First-principles data

rev-vdW-DF2//r²SCAN+rVV10 run on low-cristobalite SiO₂(101) with 4.9 F per nm², etch step (*O)2SiF2 + HF(g) + H2O(g) → (*O)SiF3 + *OH + H2O(g) (HF breaking the Si-O back bond, with H2O as the proton's relay; once the site has reacted with 1 HF), A = 1.63 nm² per surface cell (remark: not checked against measurements) finished: co-adsorption energy of both molecules before reaction (negative if bound) = -0.79 eV, reaction energy (from the separated reactants to the separated products) = -0.18 eV, reaction energy (from the separated reactants to the separated products, at the best site found) = -0.46 eV, reaction energy (from the separated reactants to the adsorbed products, before desorption) = -0.63 eV
LAK ΔSCF on r²SCAN geometries run on amorphous InGaZnO4 of low density (5.24 g/cm³), O atom (neighbours Ga at 1.84 Å (which has 4 O), Ga at 1.85 Å (4 O), In at 2.16 Å (5 O); 2.94 Å from the defect) at an O vacancy (charge 0; the missing O was bonded to 2 Ga and 1 Zn; nearest metals Zn at 1.4 Å, Ga at 1.7 Å, Ga at 2.8 Å, Ga at 3.6 Å and In at 3.7 Å) (remark: not checked against measurements; a learned potential made the glass) finished: core-level O 1s binding-energy shift (relative to its element's mean in the defect-free film) = 0.68 eV
PBE0-D3(BJ) run on gas-phase reaction PtF5 → PtF4 + F (remark: not checked against measurements; spin-orbit coupling is treated only roughly) finished: reaction enthalpy at 298 K = 127.1 kJ/mol, reaction entropy at 298 K and 1 bar = 130 J/(mol K)
HISS + one-dimensional multiphonon theory with HSE06 coupling run on alpha-Al2O3 (R-3c), P on Al's site, net spin 0 μB at charge +2 and 1 μB at charge +1 (remark: one charge is never the lowest (negative U); from an extrapolated curve; near or past the s-wave limit, so it only shows fast capture; such values missed their lab check badly, and real capture can be far faster) finished: direct multiphonon capture cross-section at 300 K (electron capture at charge +2) = 1.9e-12 cm²